Simulation summary

isolated Ti adatom on strained Rh(111) (in-plane ε_xx = ε_yy = −3%) | PBEsol | adatom–Rh bond length (shortest) at the lowest-barrier diffusion transition state 2.21 Å | transition-state height above the clean surface's topmost atom, for the lowest-barrier hop 1.80 Å | Bader charge at the transition state of the lowest-barrier hop 1.15 e | adatom spin moment magnitude (Hirshfeld) at the lowest-barrier hopping saddle point 0.00 Bohr magnetons